With PET-MAD-S 1.6+D3(BJ) (machine-learned potential), we obtain for HgZn2MgS4 in I-4 a lowest optical phonon at the zone centre (negative if imaginary) of 49.71 cm⁻¹.
With PET-OMAD-S (machine-learned potential), we obtain for AlZn2Y in Cmcm a lowest optical phonon at the zone centre (negative if imaginary) of 81.47 cm⁻¹.
Calculations on GaInNAs in Pm with PET-MAD-S 1.6 (machine-learned potential) yield a lowest optical phonon at the zone centre (negative if imaginary) of 50.15 cm⁻¹.
With HISS, we obtain for SnNiFe2 in P4/mmm (in the unit cell of Ir2NiSn) a lowest optical phonon at the zone centre (negative if imaginary) of 106.0 cm⁻¹.
Calculations on Li6AsBi in P-6m2 with WC yield a lowest optical phonon at the zone centre (negative if imaginary) of 58.44 cm⁻¹.
Calculations on MoNi2Ag in P4/mmm with PET-OMat-S (machine-learned potential) yield a lowest optical phonon at the zone centre (negative if imaginary) of 97.70 cm⁻¹.
Calculations on NiCu4 in P42/m with EAM (force field) yield a lowest optical phonon at the zone centre (negative if imaginary) of 122.7 cm⁻¹.
Calculations on Au2Cs4SbP in Amm2 with PET-OMat-S (machine-learned potential) yield a lowest optical phonon at the zone centre (negative if imaginary) of 18.58 cm⁻¹.